{"compound": "hydroxylated Al2O3(0001) of the α phase, with 15.3 bridging OH groups per nm²", "system": "reaction O-H* + NbF5 → O-NbF4* + HF (first ligand exchange), A_cell = 1.37 nm²", "method": "r²SCAN+rVV10", "TS bond length of the new H-F bond [angstrom]": 1.11, "TS bond length of the new Nb-O bond [angstrom]": 2.13, "saddle-point distance R(O···H) of the bond broken in the reaction [angstrom]": 1.23, "saddle-point distance R(Nb···F) of the bond broken in the reaction [angstrom]": 2.31}